| Compound | Symmetry | Case | Theory | Work function Φ [eV] |
|---|---|---|---|---|
| LiSnSb | No. 36 | (100) face, film 4.3 angstroms in thickness | PBEsol | 3.80 |